Simulation summary

compound, symmetry, system, functional, remark, result
KAuSe, Cmcm, "(100) surface, film thickness 9.7 Å", HSE, -, VBM depth below vacuum 4.8 eV
Ba3Si2GeO9, R-3m, -, r²SCAN, -, calculated E_g 4.3 eV
CaTaGe, P4/nmm, "(101) surface, 10.8 Å film", GGA-PBEsol, -, surface energy 1.8 J m-2
Ru3PtGa4, R-3m, "(10-10) surface, film thickness 6.1 Å", GGA-PBEsol, -, calculated E_g 0.0 eV
Sc2ZnO4, R3m, -, HSE, -, calculated maximum bandgap in the neighbourhood of the Fermi energy 5.232 eV; calculated E_LUMO − E_HOMO 5.232 eV
Pd2In3, P-3m1, "Sn incorporated on the Pd sublattice (SnPd), doped with 16.7% tin", r²SCAN, -, "near-Fermi-level density of states (DOS, window half-width ≈ 0.4 eV) 0.345 states/eV per atom"
CuGa4AlO8, F-43m, "neutral H interstitial, 28-atom cell, from the pure elements", MACE-MPA-0 (machine-learned potential), -, defect formation energy 1.6 eV
La4Pt3Ni, Pmm2, "neutral Ni self-interstitial (Ni_i), 32 atoms per supercell, pure elements as reference", r²SCAN, -, defect formation energy 0.5 eV
SnSe2, R-3m, "freestanding sheet, 1L nanosheet", r²SCAN+D3(BJ), -, VBM depth below vacuum 6.3 eV
Ge2SeTe, P2_1/m, -, rev-vdW-DF2, doubtful: the gap is so narrow that the bands may be inverted, electron effective mass m* 0.18 m_0
Ru2PtAg, R3m, "(11-20) surface, film thickness 4.1 Å", r²SCAN+SOC, doubtful: it includes the strain energy of another functional's geometry, surface energy 2.2 J m-2
SrAu2Sn2, P2_1/m, "(010) surface, film thickness 6.9 Å", MACE-MPA-0 (machine-learned potential), -, surface energy 0.6 J m-2
MgAg2SiS4, I-42m, -, r²SCAN, -, average volume per atom 22 Å3/atom
Ru6GeSi5, Pmmm, -, GGA-PBEsol, -, "near-Fermi-level density of states (DOS, window half-width ≈ 0.4 eV) 0.174 states/eV per atom"
Ge7Si9, Cm, "neutral missing Si atom (VSi) (site 1 of 9), 48-atom simulation cell", DD-RSH-CAM, doubtful, total spin moment m_s of the cell 2 μB
Hf4InGaN2, P-6m2, -, r²SCAN, -, average volume per atom 16 Å3/atom
Mg2In9Ga, P4/mmm, "neutral In self-interstitial (In_i), 24 atoms per supercell, pure elements as reference", AM05, doubtful: it includes the strain energy of another functional's geometry, defect formation energy 0.3 eV
Ag2HgSnS4, Pmn2_1, -, SevenNet-0 (machine-learned potential), -, average volume per atom 26 Å3/atom
SrCa2Cu3O6, C2/m, -, rev-vdW-DF2, doubtful: it includes the strain energy of another functional's geometry, E_f -2.0 eV per atom
Co2PtTe6, P-31m, "(11-20) surface, 13.4 Å film", BEEF-vdW, -, "near-Fermi-level density of states (DOS, window half-width ≈ 0.2 eV) 0.698 states/eV per atom"
Pt3NiAl4, P4/mmm, "Cu substituting for Pt (14-fold site), 1 in 12", HSE, -, substitution energy 1.1 eV
SrHfO3, R-3c, "neutral missing Hf atom (VHf), 30-atom simulation cell", r²SCANh, -, total spin moment m_s of the cell 4 μB
FeRh4AuGa2, P4/mmm, -, PBEsol+DMFT, -, largest paramagnetic-state d-shell local moment at long times 2.868 μB; instantaneous d-shell moment (maximum over sites) 3.030 μB
PtPd3Ga4, R3, "neutral Pd-on-Pt antisite (PdPt), 32-atom simulation cell", GGA-PBEsol, -, "near-Fermi-level density of states (DOS, window half-width ≈ 0.4 eV) 0.264 states/eV per atom"
Ga2Se2Te, I4_1md, "Br incorporated on the Se sublattice (BrSe), 1/16 substitution", HSE, -, calculated maximum bandgap in the neighbourhood of the Fermi energy 2.470 eV; calculated E_LUMO − E_HOMO 0.000 eV
Rb2Ag2ZrS2Se2, C2, "Ta substituting for Zr, 1 in 4", HSE, doubtful: it includes the strain energy of another functional's geometry, substitution energy 3.0 eV
CaCuF5, C2/c, "Na incorporated on the Ca sublattice (NaCa), 1/4 substitution", r²SCAN+D3(BJ)-ATM, not the ground state; doubtful: it includes the strain energy of another functional's geometry, substitution energy 7.0 eV
Hf2Nb2CN3, P4/mmm, "neutral missing C atom (VC), 32 atoms per supercell, pure elements as reference", r²SCAN, doubtful, defect formation energy 0.5 eV
PtNi3Al4, I4/mmm, "(100) surface, film thickness 6.2 Å", GGA-PBEsol, -, work function φ 4.8 eV
Ga6N3P2As, C222, "Si incorporated on the P sublattice (SiP), 1/4 substitution", HSE, doubtful: it includes the strain energy of another functional's geometry, substitution energy 2.5 eV
In3Ga2AsSb4, Imm2, "(100) surface, film thickness 8.9 Å", HSE, -, "calculated direct gap E_g,dir 1.084 eV"
MnCuZn6, P4/mmm, -, PBEsol+DMFT, -, largest paramagnetic-state d-shell local moment at long times 2.793 μB; instantaneous d-shell moment (maximum over sites) 3.050 μB